amorphous SiO2 with 1.4 free OH per nm², ligand transfer O* + POCl3 → O-POCl2* + Cl*, which hands Cl to a top Si atom (originally bonded to 4 O), 1.45 nm² cell | ωB97M-V//r2SCAN+rVV10 (remark: not checked against measurements; one patch of a glass that a learned potential made; the site is in a strained three-membered ring; the surface is metastable, as it has a lower form) | adsorption energy E_ads prior to reaction, with negative values for exothermic adsorption: -0.89 eV | reaction energy referenced to the separated reactants: -2.08 eV